DFT results

Formula; Case; Functional; R(P-Ga) in the transition-state geometry, new bond [Å]; R(H-N) in the transition-state geometry, new bond [Å]; Transition-state interatomic distance of the P–H bond broken in the reaction [Å]; Lower bound on the imaginary frequency of the transition state [cm^-1]
clean (110) face of GaAs; "reaction PH3(g) → PH2* + H* (dissociative adsorption; PH2 goes to the Ga atom and H to the N atom) at two bonded surface atoms (bare Ga and bare N), 1.35 nm² slab cell"; r2SCAN+rVV10; 2.40; 1.54; 1.59; 1207